First-principles data

According to PW91, C2GeMn6Sn (P4/mmm) (remark: doubtful: the average over energy may be far from the value at the Fermi level itself, and can even change the other way) has a density of states within about 0.2 eV of the Fermi level of 0.765 states/eV per atom and a spin polarisation near the Fermi level of -39.09 %.
At the r2SCAN level, PbVO2S (P4/mmm) (at 9 GPa) shows a magnetic moment of 0.21 μB/atom.
According to SevenNet-l3i5 (machine-learned potential), CMoSnTi (Pmm2) (at 3 gigapascals) has a volume of 17.3 Å³/atom.
At the PBEsol level, Ge2N2O (Cmc21) shows an electron effective mass of 0.32 m_e.
At the r2SCAN level, GePb3Sn2 (Cm) shows a density of states within about 0.2 eV of the Fermi level of 0.169 states/eV per atom.
According to LDA, molybdenum phosphide (MoP) (P63/mmc) has a density of states within about 0.2 eV of the Fermi level of 0.433 states/eV per atom and a mean Fermi velocity of 5.962 10⁵ m/s.
According to MACE-MPA-0 (machine-learned potential), MoNi2Sn (Fm-3m) (under biaxial strain of +0.5% in the (001) plane) has a volume of 14.2 Å³/atom.
According to PBEsol, LaO6SbSc2 (R32) has a volume of 12.9 Å³/atom.
At the PBE level, PdPt3 (P4/mmm) shows a density of states within about 0.2 eV of the Fermi level of 1.756 states/eV per atom and a mean Fermi velocity of 3.313 10⁵ m/s.
At the SCAN level, K2SnCl6 (P21/c) shows an electron effective mass of 0.78 m_e.
According to PBE, B2GeO6Pb (R-3) has a formation energy of -1.89 eV/atom.
According to PET-MAD-S 1.6 (machine-learned potential), Ag3Al3Cu4 (P3m1) (under biaxial strain of +4.5% in the (0001) plane) has a volume of 15.2 Å³/atom.